When gaseous Hf(NMe2)2 (name: bis(dimethylamido)hafnium) is calculated with ωB97M-V//ωB97X-D3(BJ) (remark: not checked against measurements), the ionization energy without geometry relaxation is 6.07 eV and the adiabatic ionization energy is 5.87 eV.